Calculated properties

HSE06+D3(BJ) gives InGeS3 [P-31m, trigonal] a lowest optical phonon frequency at Γ (imaginary shown as negative) of 54.94 cm-1. DFT-PBEsol gives CaHf2Pt3 [P4/mmm, tetragonal] a lowest optical phonon frequency at Γ (imaginary shown as negative) of 40.28 cm-1. DFT-PBEsol gives HfTa2N [P4/nmm, tetragonal] a lowest optical phonon frequency at Γ (imaginary shown as negative) of 73.34 cm-1. DFT-PBEsol gives CaCdCu4O6 [Pmm2, orthorhombic] (-3% isotropic strain within the (100) plane) a lowest optical phonon frequency at Γ (imaginary shown as negative) of 83.77 cm-1. DFT-PBEsol predicts that KMg4As3 [R-3m] (on the lattice of KMg4Sb3) has a lowest optical phonon frequency at Γ (imaginary shown as negative) of 51.49 cm-1. DFT-PBEsol predicts that Sn7Ge3PbSi [P3m1] has a lowest optical phonon frequency at Γ (imaginary shown as negative) of 23.32 cm-1. DFT-PBEsol predicts that Rb2NbMnF6 [Fm-3m, cubic] has a lowest optical phonon frequency at Γ (imaginary shown as negative) of 51.48 cm-1. PET-MAD-S 1.6 (machine-learned potential) gives ordered SnS0.25Se0.75 [Pmmm, orthorhombic] (with the lattice vectors of Pb4SSe3) a lowest optical phonon frequency at Γ (imaginary shown as negative) of -131.5 cm-1.